compound	symmetry	case	method	remark	result
ordered In0.5Ga0.5	P4/mmm, No. 123	-	PBEsol	-	atomic volume 21.7 Å³ per atom
GaPOS3	P1	+1.2% uniaxial strain along [001]	DD-r2SCANH	-	theoretical band-gap energy 5.00 eV
CdSnGeZnS4	Pm	-	r²SCAN	doubtful	ε(0) 17.8
RhCo4	I4/m, No. 87	-1% biaxial strain parallel to (001)	PBEsol	-	atomic volume 11.1 Å³ per atom
MgGa2SnN4	Pmm2	-	LDA	doubtful	average high-frequency dielectric constant 6.560; polarization-averaged long-wavelength refractive index 2.561
AlRuSc2	Fm-3m, No. 225	constrained to the Sc2RuCo lattice	HSE06	-	average DOS within approximately ±0.2 eV of the Fermi level 0.423 states/eV per atom; average Fermi velocity 5.383 10⁵ m/s
PbMnRb2S4	I-42m, No. 121	-	LDA	not the ground state; doubtful: it includes the strain energy of another functional's geometry	heat of formation -0.73 eV atom⁻¹
In2CaP2	R-3m, No. 166	constrained to the BaIn2P2 lattice	LDA	-	theoretical band-gap energy 0.00 eV
zincblende MgSe	-	+1.5% biaxial strain parallel to (001)	r2SCAN+D3(BJ)	-	ε(0) 6.6
In2AgLi	Fm-3m, No. 225	-	HSE06	-	theoretical band-gap energy 0.00 eV
CoW3	Pm-3n, No. 223	-	SevenNet-0 (machine-learned potential)	-	heat of formation -0.03 eV atom⁻¹
Ga4AlN2As3	R3m	+0.5% biaxial strain in the (0001) plane	PBEsol	-	average DOS within approximately ±0.2 eV of the Fermi level 0.116 states/eV per atom; energy difference ΔE with respect to the unstrained lattice 0.474 meV atom⁻¹; half-trace of the in-plane stress tensor (compression negative) 0.836 GPa